| crystal | system | functional | remark | log10 of the prefactor in s⁻¹ (including the zero-point term, 25 °C) | log10 of the rate constant in s⁻¹ (once the molecule is beside the bond, 400 °C) | log10 of the rate per bond in s⁻¹ (in equilibrium with the gas at 1 bar, 400 °C) | log10 of the prefactor in s⁻¹ (including the zero-point term, 400 °C) | log10 of the rate constant in s⁻¹ (once the molecule is beside the bond, 900 °C) | log10 of the rate per bond in s⁻¹ (in equilibrium with the gas at 1 bar, 900 °C) |
|---|---|---|---|---|---|---|---|---|---|
| F-doped silicon oxide (SiOF) with 7 at.% F (amorphous Si36F8O68 model) | reaction Si-O + H2 → Si-H + H-O of one molecule with one Si-O bond, at one 1.62 Å bond picked as typical, with the attacked Si bonded to 4 O, and the leaving O to 2 Si at an angle of 128° to the bond | transition-state theory on r²SCAN+rVV10 | not checked against measurements; the glass is a bond-switching model; a higher saddle may lie on the way; no tunnelling or back reaction | 8.7 | -12.3 | -14.1 | 8.7 | -3.5 | -5.3 |